{"compound": "SnSi2C3", "space_group": "I-4m2", "system": "neutral C interstitial, 30-atom cell", "method": "PBEsol", "largest shift of a host atom [Å]": 0.692}
{"compound": "monoclinic Cu₂GaAlO₄", "space_group": "P2/m, monoclinic", "system": "Oᵢ⁰, supercell of 32 atoms", "method": "PBE", "largest shift of a host atom [Å]": 0.310}
{"compound": "tetragonal InGaAl₂P₄", "space_group": "P4̄2m, tetragonal", "system": "Liᵢ⁰, supercell of 32 atoms", "method": "PBE", "largest shift of a host atom [Å]": 0.091}
{"compound": "rhombohedral Al₂PAs", "space_group": "R3m, rhombohedral", "system": "Asᵢ⁰, supercell of 28 atoms", "method": "PBEsol", "largest shift of a host atom [Å]": 1.078}
{"compound": "tetragonal PbTiO3", "space_group": "P4mm", "system": "neutral Pb interstitial, 30-atom cell", "method": "PBE", "largest shift of a host atom [Å]": 1.199}
{"compound": "alpha-quartz germanium oxide", "system": "Hᵢ⁰, supercell of 27 atoms", "method": "PBEsol", "largest shift of a host atom [Å]": 0.384}
{"compound": "triclinic CdZnTe₂", "space_group": "P1, triclinic", "system": "Cuᵢ⁰, supercell of 32 atoms", "method": "r2SCAN", "largest shift of a host atom [Å]": 0.120}
{"compound": "trigonal Sc₅InN₆", "space_group": "P3̄m1, trigonal", "system": "Liᵢ⁰, supercell of 36 atoms", "method": "PBEsol", "largest shift of a host atom [Å]": 0.255}
{"compound": "InGaS3", "space_group": "R32", "system": "neutral S interstitial, 30-atom cell", "method": "PBE", "largest shift of a host atom [Å]": 0.747}
{"compound": "cubic diamond (carbon)", "system": "Fᵢ⁰, supercell of 54 atoms", "method": "PBE", "largest shift of a host atom [Å]": 0.521}
{"compound": "PdAu", "space_group": "R-3m", "system": "neutral H interstitial, 32-atom cell", "method": "r2SCAN", "largest shift of a host atom [Å]": 0.072}
{"compound": "hexagonal Ti₅Ge₃", "space_group": "P6₃/mcm, hexagonal", "system": "Oᵢ⁰, supercell of 32 atoms", "method": "PBEsol", "largest shift of a host atom [Å]": 0.092}
{"compound": "monoclinic scandium(III) oxide", "system": "Oᵢ⁰, supercell of 30 atoms", "method": "PBE", "largest shift of a host atom [Å]": 0.702}
{"compound": "trigonal HfZr₂S₆", "space_group": "P3̄m1, trigonal", "system": "Hᵢ⁰, supercell of 36 atoms", "method": "PBEsol", "largest shift of a host atom [Å]": 0.389}
{"compound": "orthorhombic cesium tetrabromoaluminate (CsAlBr₄)", "space_group": "Pnma, orthorhombic", "system": "Brᵢ⁰, supercell of 24 atoms", "method": "PBE", "largest shift of a host atom [Å]": 1.301}
{"compound": "rock-salt TiN", "space_group": "Fm-3m", "system": "neutral H interstitial, 32-atom cell", "method": "PBE", "largest shift of a host atom [Å]": 0.184}